DFT results

According to HISS, an In dangling bond (backed by two P and one O) near the interface of Al2O3 on In-terminated InP(001) (0.4 Å into the InP from interface 2, the lower cation-terminated (001) face of InP against Al2O3, total charge 0, reaction: In• + HCl → In-Cl + H) (remark: one path at one site in one model; the dangling bond's spin starts on another atom; the released atom ends up bonded, not free; may include a change elsewhere in the stack; not checked against measurements) has a relative energy of the initial state (zero: separated neutral dangling bond and HCl gas molecule) of 0.47 eV, a transition-state energy relative to the isolated neutral dangling bond and gas-phase HCl of 0.73 eV and an energy of the reaction-path end point relative to the neutral dangling bond and HCl at infinite separation of -1.00 eV.
At the r2SCAN meta-GGA level, an unsaturated bond on a Si atom bonded to three other Si atoms, close to the interface of SiO$_{2}$ on Si(001), model 3 (0.8 Å into the Si from interface 2, total charge 0, reaction: Si• + HCl → Si-Cl + H) (remark: one path at one site in one model; the start was held apart, and is no minimum; the released atom ends up bonded, not free; may include a change elsewhere in the stack; not checked against measurements) shows a relative energy of the initial state (zero: separated neutral dangling bond and HCl gas molecule) of 0.82 eV.